Computed values

Within r2SCAN+rVV10, a bilayer of α-In2Se3-type Ga2Te3 (fourfold side down) in AbBcA AcCbA stacking (atomic planes listed from the bottom, A/B/C for anions and a/b/c for cations) (remark: not checked against measurements; rough, as the gap is nearly or fully closed; a layer's own planes slip at some shifts, so it may keep its form only by symmetry) is found to have an energy relative to AbBcA BaAcB stacking of 95.28 meV per unit cell, an interlayer spacing between the facing atomic planes of 4.250 Å and an electrostatic potential step (vacuum above minus below) of -1229.3 mV.